Calculated properties

- AlInNi2O5 [C2/m, monoclinic]: r2SCAN+U (remark: the magnetic order is undecided) maximum on-site magnetic moment 1.71 μ_B, E(lowest non-FM order) − E(FM) -51 meV per magnetic atom
- Nb2S2Se [P1, triclinic]: r2SCAN+rVV10 maximum on-site magnetic moment 1.12 μ_B, volume magnetization μ_0M 0.12 T, E(lowest non-FM order) − E(FM) 3 meV per magnetic atom
- CrCoIrPdPtZn3 [Pmma]: r2SCAN meta-GGA maximum on-site magnetic moment 1.95 μ_B, volume magnetization μ_0M 0.00 T, absolute value of the spin polarization at E_F 0.00 %, E(lowest non-FM order) − E(FM) -41 meV per magnetic atom
- Ni2Sc2Te5 [P4/mmm, tetragonal]: r2SCAN+rVV10 maximum on-site magnetic moment 0.90 μ_B, volume magnetization μ_0M 0.00 T, absolute value of the spin polarization at E_F 0.00 %, E(lowest non-FM order) − E(FM) -88 meV per magnetic atom
- AlMo5O9 [P-3, trigonal]: r2SCAN+U maximum on-site magnetic moment 1.75 μ_B, volume magnetization μ_0M 0.00 T, E(lowest non-FM order) − E(FM) -276 meV per magnetic atom
- B3BiSc4 [Cmme, orthorhombic]: r2SCAN meta-GGA maximum on-site magnetic moment 0.32 μ_B, volume magnetization μ_0M 0.02 T, absolute value of the spin polarization at E_F 2 %
- FIr2O3 [P-1, triclinic]: r2SCAN meta-GGA (remark: the magnetic order is undecided) maximum on-site magnetic moment 0.20 μ_B, volume magnetization μ_0M 0.00 T, absolute value of the spin polarization at E_F 0.00 %, E(lowest non-FM order) − E(FM) -4 meV per magnetic atom
- CSr6 [C2/m, monoclinic]: r2SCAN meta-GGA (remark: the magnetic order is undecided) maximum on-site magnetic moment 0.08 μ_B, volume magnetization μ_0M 0.02 T, absolute value of the spin polarization at E_F 3 %
- ZnCrTiSe3S [P3m1]: r2SCAN+rVV10 (remark: the magnetic order is undecided) maximum on-site magnetic moment 2.90 μ_B, volume magnetization μ_0M 0.16 T, E(lowest non-FM order) − E(FM) -8 meV per magnetic atom
- CoMnNaRbSe3 [C2/c, monoclinic]: r2SCAN meta-GGA (remark: the magnetic order is undecided) maximum on-site magnetic moment 4.19 μ_B, volume magnetization μ_0M 0.12 T, E(lowest non-FM order) − E(FM) -140 meV per magnetic atom
- PoTi2 [P4/nmm, tetragonal]: r2SCAN meta-GGA maximum on-site magnetic moment 1.53 μ_B, volume magnetization μ_0M 0.00 T, absolute value of the spin polarization at E_F 0.00 %, E(lowest non-FM order) − E(FM) -80 meV per magnetic atom
- BaMn2O4 [I41/a]: r2SCAN meta-GGA maximum on-site magnetic moment 3.10 μ_B, volume magnetization μ_0M 0.00 T, E(lowest non-FM order) − E(FM) -55 meV per magnetic atom